We ran hybrid DFT (HSE06) on Mg on Si's site next to Mg on Si's site in alpha-quartz SiO2 (P3221) (in its lowest form at each charge) (remark: not checked against measurements) and found that its relaxation volume at charge -2, Fermi level at the top of the valence band is 27.8 Å³, its charge-state -2 relaxation volume, Fermi level pinned to the conduction band edge is -5.9 Å³, its sensitivity of the defect formation energy to biaxial tensile strain in the (001) plane, charge state -2, electron chemical potential at the VBM is -58 meV/%, its strain sensitivity of the defect formation energy under [100] uniaxial tensile stress, signed minimum over orientations (q = -2, Fermi level at VBM) is -67 meV/% and its max. dE_f/dε over orientations (uniaxial stress ∥ [100], tensile ε > 0, q = -2, E$_{F}$ = E$_{VBM}$) is 35 meV/%.
When the Ge$_{\mathrm{La}}$–Al$_{\mathrm{La}}$ pair in hexagonal lanthanum oxide (most favourable atomic arrangement for each defect charge) is calculated with DD-r²SCAN (remark: not checked against measurements), the minimum principal component of the elastic dipole tensor, charge state -1, Fermi level at the valence band maximum (positive for expansion) is -21.0 eV, the intermediate principal double-force moment of the defect (elastic dipole, positive = expansive), charge -1, Fermi level at the top of the valence band is -15.2 eV and the P$_{1}$ in the -1 charge state for E$_{F}$ = E$_{v}$ (elastic dipole principal values ordered P$_{1}$ ≥ P$_{2}$ ≥ P$_{3}$, positive for dilatation of the crystal) is -0.1 eV.
We ran hybrid DFT (HSE06) on a Si dangling bond (backed by one Ge, one O and one Si) with added H near the interface of SiO2 on Si0.5Ge0.5(001) strained to Si (d$_{int}$ = 0.7 Å (in Si$_{0.5}$Ge$_{0.5}$, from interface #2)) (remark: one site in one model; a lower structure may be missing; this method missed its lab check) and found that its H binding energy at fixed charge state q = 0 (free-atom reference, positive = bound) is 3.32 eV, its E$_{b}$ vs. free H atom (E$_{F}$ = E$_{V}$ of Si$_{0.5}$Ge$_{0.5}$, positive when bound) is 3.21 eV, its E$_{b}$ vs. free H atom (E$_{F}$ = E$_{v}$ + E$_{g}$/2 in Si$_{0.5}$Ge$_{0.5}$, > 0 if bound) is 3.32 eV and its binding energy with respect to free atomic hydrogen for a Fermi level at the Si$_{0.5}$Ge$_{0.5}$ conduction-band edge (positive means favourable) is 3.32 eV.
When the reaction Se-Se + CH3OH → Se-OCH3 + H-Se of one molecule with one Se-Se bond in amorphous GeSe2 (at one 2.38 Å bond picked for a low transition state, with the attacked Se bonded to 1 Ge and 1 Se, and the leaving Se to 1 Ge and 1 Se at an angle of 96° to the bond, before the molecule comes) is calculated with r²SCAN+rVV10 (remark: a learned potential made the glass), the atoms-in-molecules (AIM) charge on the Se undergoing attack is -0.24 e and the AIM charge on the departing selenium atom is -0.28 e.
When an O vacancy with added H near the interface of SiO2 on the polar faces of 4H-SiC (model 3) (0.8 Å into the amorphous SiO2 from interface 1, the Si face, (0001), of 4H-SiC against SiO2) is calculated with hybrid DFT (HSE06) (remark: one site in one model; the passivant doesn't stay bonded at the defect), the net spin polarization N↑ − N↓ in charge state +3 is 0.00 μB, the nearest-neighbor distance of the H atom, to O, charge state +3 is 0.969 Å and the IAO charge of the H atom, charge state +3 is 0.45 e.
When the reaction Ni(CH2CHCH2)(Cp)* → Ni(CH2CHCH)(Cp)* + H* on Ni-terminated δ-Ni2Si(100) (axes b < a < c) precovered with 22.9 Ni per nm² (slab area 1.05 × 10⁻¹⁴ cm² per cell) is calculated with harmonic transition-state theory on r²SCAN+rVV10//rev-vdW-DF2 (remark: the same calculation in rev-vdW-DF2 missed its lab check on clean surfaces' barriers; the barrier may be too high, as the path starts above the reactants' lowest state; may include the slab's own magnetism; the program warned about an electronic state; may be too fast, as any rise to the separated fragments isn't counted), the reactive sticking coefficient at 300 °C (log10) is 0.0.
When Sn on Ga's site next to Zn on Ga's site in InGaZnO4 (P2/m) (Ga and Zn ordered in rows, charge +1, spin 1/2, about C1 symmetry, nucleus: O with 2 Ga at 1.90 to 2.15 Å and 2 Zn at 1.97 to 2.02 Å, 2.65 Å from the atom with the most spin) is calculated with DD-PBE0 on HSE06 geometries, the Fermi contact hyperfine coupling a$_{iso}$ of ¹⁷O is -10.3 MHz, the ¹⁷O anisotropic hfi parameter (A∥ − a)/2 is -9.41 MHz, the C$_{Q}$(¹⁷O) is -2.65 MHz and the ∫(ρ↑ − ρ↓) dV over the atom's Voronoi cell is 0.051 electrons.
When the aqueous cleavage of the Si-N bond of Si(NH2)F2-N(SiH3)2 (a cluster model of silicon nitride) by H2PO4⁻ (3 further explicit waters, etchant at 1 mol/L, associative path) is calculated with ωB97M-V/C-PCM//B3LYP-D4 (remark: this method missed its lab check; the change with temperature is unreliable; rough, as its top isn't a saddle; ωB97M-V's Si-N barriers are far below those from measured etch rates), the log10 of the Eyring rate constant per bond (s⁻¹) at 80 °C and 1 M etchant is 6.8 and the log10 of the Eyring rate constant per bond (s⁻¹) at 160 °C and 1 M etchant is 6.1.
When a Hf atom (bonded to 6 O at 1.95 to 2.32 Å; 3.4 Å from the defect's centre; 1.4 Å into the monoclinic HfO2 from the interface) at an O vacancy with added 2 H (charge +4; 0.1 Å into the amorphous SiO2 from the interface) in a stack of monoclinic HfO$_{2}$(001)/amorphous SiO$_{2}$ stack is calculated with HSE06 ΔSCF (remark: atoms' shifts narrowly missed their lab check; one small model of the interface; the passivant doesn't stay bonded at the defect; the frozen core made Hf's shifts 21% too large in test molecules), the Hf 4f CLS vs. the average BE in the defect-free m-HfO$_{2}$ interior is 1.94 eV.
We ran r²SCAN+rVV10 on a surface Ni atom (bonded to 9 Ni, and to N of the adsorbate; 0.1 Å above the adsorbate-free surface's top heavy atom; one of 2 alike) beside the adsorbed product of the step N2H4 → NHNH2* + H* (N2H4 dissociates at a bond to H) on pristine Ni(111) (adsorption density 1.20 nm⁻²) (remark: the product may have lower forms) and found that its smallest bond length d(Ni–Ni) is 2.40 Å, its largest bond length d(Ni–Ni) is 2.57 Å and its nickel–nitrogen bond distance to the adsorbate is 1.99 Å.
When an O atom (bonded to 2 In and 1 Ga; to 1 In, 1 Ga and 1 Zn without the defect; 2.71 Å from the defect) at an O vacancy holding one H (charge +1; as H on metal; the missing O was bonded to 3 In; nearest metals In at 2.0 Å, In at 2.1 Å, In at 2.4 Å, Ga at 3.1 Å and Zn at 3.3 Å) in amorphous In-Ga-Zn-O (In:Ga:Zn = 2:3:1) is calculated with DFT (r2SCAN) (remark: not checked against measurements; a learned potential made the glass; without the cell's charged background, about 0.2 eV higher per unit of positive charge; with the core hole its sign may differ), the initial-state chemical shift of the O 1s binding energy from its mean in the defect-free film is 0.11 eV and the O 1s BE shift (initial state only, same atom, defective minus pristine) is 0.24 eV.
When the v$_{\mathrm{C}}$–P$_{\mathrm{C}}$ pair in 4H-silicon carbide (P6$_{3}$mc, no. 186) (kk configuration on C sites, total magnetic moment 0 μ_B for q = +3 and 1 μ_B for q = +2) is calculated with r²SCAN + one-dimensional multiphonon theory with HSE06 coupling (remark: the pair isn't bound at some charges; from an extrapolated curve; other routes probably dominate; such values missed their lab check badly, and real capture can be far faster), the direct multiphonon electron capture cross-section at 300 K, charge state +3 is 1.1e-22 cm².
We ran DFT-PBEsol on P21/c-phase ZrO$_{2}$ with an uncompensated oxygen-vacancy concentration of 3.12% of oxygen sites (in its most stable orientation for a coherent match to the (111) plane of the polar polymorph under +2% biaxial strain, Zr$_{32}$O$_{62}$ supercell) (remark: not checked against measurements) and found that its energy relative to the polar orthorhombic Pca2_1 film is -14.1 meV per formula unit.
We ran r²SCAN+rVV10//rev-vdW-DF2 on the reaction Cu(acac)2* + H* → Cu(acac)* + Hacac* on Al-terminated θ-CuAl2(001) precovered with 16.4 H per nm² (1.83 nm² cell, Hacac: acetylacetone (enol), acac: acetylacetonate) (remark: the same calculation in rev-vdW-DF2 missed its lab check on clean surfaces' barriers; the surface itself rearranges; the layer rearranges into a higher form than its reference, and a lower one may exist; may include a further rebuilding of the surface; only an estimate, as no saddle converged; further bonds break past the saddle) and found that its activation energy relative to the separately adsorbed reactants is 1.90 eV.
We ran DFT (r2SCAN) on ruthenium dioxide (RuO$_{2}$) (P4$_{2}$/mnm, no. 136) (rutile-type lattice, shear plane (110), shear direction [001], with relaxation of all other stresses) (remark: run without spin, though a magnetic state lies lower at the highest stress) and found that its elastic strain energy per atom at a shear strain of 21% is 173.6 meV per atom and its elastic strain energy per atom at a shear strain of 24.5% is 233.8 meV per atom.
We ran r²SCAN on HSE06 geometries on the v$_{\mathrm{B}}$–C$_{\mathrm{N}}$ pair in c-boron nitride (charge -1, spin 1/2, about Cs symmetry, nucleus: N with 3 B at 1.48 to 1.50 Å, 2.76 Å from the atom with the most spin) (remark: in a test radical the isotropic part was over 25% off the all-electron value) and found that its ¹⁴N Fermi contact hyperfine constant is -12.2 MHz and its nitrogen-14 anisotropic hyperfine parameter (A∥ − a)/2 is -3.20 MHz.
We ran TASK on interstitial O near the interface of amorphous SiO2 on amorphous InGaZnO4 (model 2) (4.0 Å into the amorphous InGaZnO4 from interface 2, bonded to 2 In + 1 Zn at charge +1, bonded to 2 In + 1 Zn at charge -2) (remark: one site in one model; a metastable level in HSE06; the defect moves or rebonds away from this site; not converged with the cell's size; its depth differs with its charge; the same calculation in HSE06 missed its lab check) and found that its (0/-1) charge transition level above the a-InGaZnO$_{4}$ VBM is 1.28 eV.
When the reaction Si-O + CH3OH → Si-OCH3 + H-O of one molecule with one Si-O bond in La$_{2}$Si$_{2}$O$_{7}$ in the amorphous state (a single typical 1.66 Å bond between the attacked Si (bound to 4 O) and the leaving O (bound to 2 Si, bond angle 118°)) is calculated with r²SCAN+rVV10 (remark: not checked against measurements; a learned potential made the glass; other bonds change too; the search is unsure in glasses with a metal), the insertion energy of the intact molecule from the gas phase to a site beside the bond in the empty glass is 1.25 eV.
When the La$_{\mathrm{Hf}}$–C$_{\mathrm{O}}$ pair in m-hafnium oxide (O site, CN = 3 (Hf), d$_{avg}$ = 2.08 Å, M = 0 μB (q = +3), 1 μB (q = +2)) is calculated with DFT (r2SCAN) (remark: it has rearranged away from the named sites; this method missed its lab check), the ε(3+/2+) − E$_{v}$ is 2.19 eV and the E$_{c}$ − ε(3+/2+) is 2.40 eV.
When Pt$_{\mathrm{i}}$ in rock-salt lead selenide is calculated with r²SCAN+rVV10, the Q$_{Bader}$(Pt), q = 0 is -0.44 e.
When the protolytic elimination of HBr from ScBrF$_{2}$ + HF to form ScF$_{3}$ in the gas phase is calculated with CCSD(T)//ωB97X-D3(BJ) (remark: the same calculation in ωB97M-V missed its lab check on transition metals' reaction enthalpies), the ΔH of reaction at 298 K is -8.6 kJ mol⁻¹.
We ran RPBE ΔSCF on r²SCAN+rVV10 geometries on an O atom (bonded to C, and to W of the surface) of intact adsorbed RuCpEt(CO)2 on pristine W(110) (adsorption density 0.88 nm⁻²) (remark: its lab check passed, but had no case like this) and found that its binding energy of the O 1s photoemission line (zero at the Fermi level, calibrated using one measured line) is 530.91 eV.
When the elementary step SiF$_{4}$* + * → SiF$_{3}$* + F* on Mo$_{5}$Si$_{3}$(110) with Si termination is calculated with r²SCAN+rVV10//rev-vdW-DF2 (remark: not checked against measurements), the surface reaction energy ΔE, each adsorbate in its own cell is -0.44 eV.
We ran r²SCAN+rVV10 on the reaction O(surface) + F2(g) → 2 F(surface) + 1/2 O2(g) on initially bare rutile GeO2(110), after replacing 5.6 O per nm² by 2 F each (1.07 nm² cell) (remark: not checked against measurements; sensitive to the slab's thickness) and found that its mean ΔE$_{rxn}$ from zero up to this coverage is -4.43 eV.
When V_O in amorphous In-Ga-Zn-O (In:Ga:Zn = 1:1:4 at. ratio) (E$_{F}$ at the CBM, referenced to ½O$_{2}$) is calculated with HISS (remark: a learned potential made the glass; not checked against measurements), the σ$_{Ef}$ at the most stable site, over samples, q = +2 is 0.26 eV.
When interstitial H in amorphous In-Nb oxide (In:Nb = 5:1) (charge -1, with H bonded to In at 1.91 Å, In at 1.99 Å, and 2.52 Å from the nearest O) is calculated with DFT (r2SCAN) (remark: a learned potential made the glass; this method's wavenumbers just missed their lab check), the harmonic ν$_{max}$ of H is 1321 cm⁻¹ and the Bader charge of H is -0.45 e.
When the step along [-12-10] on the (10-10) surface of Co (P63/mmc) (unreconstructed, terrace ending in a close pair of planes, one layer high, from the vicinal (30-31) surface with terraces 11.9 Å wide, lowest-energy edge termination in PBEsol, whose least coordinated atom is Co with 8 neighbours, for the Co atom with 9 neighbours within 2.92 Å) is calculated with DFT-PBEsol, the displacement Δz from the ideal bulk site along the outward normal of the vicinal surface is 0.01 Å, the mean signed deviation of bond lengths from their bulk values is -0.3 %, the centre of gravity of the occupied d states referenced to the Fermi energy is -2.06 eV and the on-site magnetic moment m is 1.73 μB.
We ran DFT (r2SCAN) on an O vacancy with added H near the interface of amorphous ZrO2 on amorphous Al2O3 (5.4 Å into the amorphous ZrO2 from interface 1) (remark: one site in one model; a metastable level in HSE06; the glass itself may hold the carrier; the passivant doesn't stay bonded at the defect; includes a wider rearrangement of the stack; the same calculation in HSE06 missed its lab check) and found that its (+3/+2) charge transition level above the a-ZrO$_{2}$ VBM is 3.20 eV.
We ran r²SCAN with half a core hole on an O atom (neighbours Ga at 1.85 Å (which has 4 O), Ga at 1.91 Å (5 O), In at 2.27 Å (6 O)) in amorphous In-Ga-Zn-O (In:Ga:Zn = 2:2:1) (no defects, quench #5, broadening = 1 eV, energy calibrated to expt. ZnO peak) (remark: such values missed their lab check; a learned potential made the glass) and found that its O K-edge XANES onset energy at σ = 0.25 Mb is 532.59 eV, its E$_{centroid}$ (O K-edge XAS, 528–548 eV) is 538.79 eV, its energy of the 1st of 4 peaks in the oxygen K-edge X-ray absorption spectrum is 534.7 eV, its energy of the 2nd of 4 peaks in the O K-edge XANES is 538.1 eV, its O K-edge photoabsorption peak location (no. 3 of 4) is 540.4 eV and its O K-edge NEXAFS peak position (4th of 4) is 543.2 eV.
We ran optB88-vdW on rev-vdW-DF2 geometries on an ordered monolayer of the amine C12H27N (R-NH2 → RNH2*, R = dodecyl) on bare Pd(111) (4.36 molecules per nm², 2 per cell) (remark: not checked against measurements; r2SCAN+rVV10's magnetism here may be an artefact) and found that its reaction energy per molecule relative to the uncoated surface and gas-phase molecules (negative = favorable) is -2.21 eV.
We ran DFT (r2SCAN) on an N atom (bonded to 5 Ti at 2.06 to 2.15 Å; 3.1 Å from the defect's centre; in the electrode's outer plane) at N on O's site (2.0 Å into the amorphous ZrO2 from the electrode's outer plane) in a stack of TiN(001)–amorphous ZrO$_{2}$–TiN(001) junction with O added at an areal density of 5.2 nm⁻² (remark: one small model of the interface) and found that its Bader partial charge q of nitrogen (ground state) is -1.67 e.
When the Ta$_{\mathrm{Hf}}$–N$_{\mathrm{O}}$ pair in ordered Hf$_{0.5}$Zr$_{0.5}$O$_{2}$ (Pc, no. 7) (polar orthorhombic phase, Hf and Zr in alternate (001) planes, charge -1, spin 1/2, on the O site with 2 Hf and 2 Zr at a mean 2.19 Å, about C1 symmetry, nucleus: N with 1 Ta at 2.03 Å, 2 Zr at 2.09 to 2.19 Å and 1 Hf at 2.21 Å, part of the defect, 2.03 Å from the atom with the most spin) is calculated with DD-PBE0 on HSE06 geometries, the ¹⁴N Fermi contact hyperfine constant is -2.14 MHz, the nitrogen-14 anisotropic hyperfine parameter (A∥ − a)/2 is 1.05 MHz, the e²Qq/h (¹⁴N) is 0.86 MHz and the ∫(ρ↑ − ρ↓) dV over the atom's Voronoi cell is 0.018 electrons.